First-principles data

Q: What does B2GP-PLYP-D3(BJ)//ωB97X-D3(BJ) give for the gas-phase ion-pair dissociation e⁻ + HCS → CS⁺ + H⁻ + e⁻ (remark: not checked against measurements; spin-contaminated)?
A: The reaction threshold energy from thermochemistry at 0 K is 13.09 eV.

Task: estimate the HSE06 on r²SCAN+rVV10 geometries result for the 180° domain wall on the (10-10) plane in wurtzite ZnS (IDB* (zigzag) inversion domain wall, biaxial strain +4% normal to the polar axis) (remark: not checked against measurements).
Answer: γDW 96.4 mJ/m² and areal energy barrier for rigid domain-wall motion by one step 185.8 mJ/m²